First-principles data

* isolated Al adatom on Pt(111) under 1.5% biaxial compressive strain: DFT (PBEsol) (remark: not checked against measurements) ΔE_hop, easy direction 0.224 eV
* lone Co adatom on the Ag-alloyed Al(111) surface, with Ag in 25% of top-layer sites: RPBE (remark: not checked against measurements; the adatom is metastable, as it's lower once it enters or rearranges the surface; functionals disagree on its spin; the added element's arrangement is assumed) ΔE_hop, easy direction 0.680 eV, exchange diffusion barrier with a surface atom 0.404 eV
* a single Pt adatom on Rh(111) under 3% of biaxial compression: RPBE (remark: not checked against measurements) ΔE_hop, easy direction 0.171 eV
* isolated S adatom on Ir(100): r²SCAN+rVV10 (remark: this method missed its lab check on barriers) ΔE_hop, easy direction 0.951 eV